At the r2SCAN+rVV10 level, a freestanding (111)-oriented nonpolar Pbcn Hf₀.₅Zr₀.₅O₂ thin film with a thickness of 5 cation layers (alternating Hf/Zr planes, NH replacing O at a coverage of 2 per 48 Å² per side, indexed to a 4.9 × 5.7 × 5.2 Å cell) (remark: not checked against measurements; it may have no barrier to the lower form; sensitive to the arrangement of H; only metastable) shows a mean M–(μ_3-O) bond distance on the face with the higher vacuum energy level of 2.13 Å and a mean net atomic charge from Bader analysis for oxygen bonded to 3 cations at the surface with the higher vacuum energy level of -1.35 e.